Calculated properties

PBEsol run on monoclinic Ag2HgSiSe2Te2 [Cm], Cm order with 58% unlike pairs finished: energy difference ΔE with respect to the Fmm2 ordered configuration = -2.236 meV per atom
TASK run on monoclinic OsHBr2Cl4 [C2/m], -3% biaxial strain in the (100) plane finished: max. atomic spin moment ms = 2.041 μB
AM05 run on cubic Ba2TiSnO6 [Fm-3m] finished: atomic volume = 13 Å³ per atom
PBEsol run on orthorhombic Cu2FeSiS4 [Pmn2_1], spins 90° spiral finished: mean nearest-neighbour distance = 2.192 Å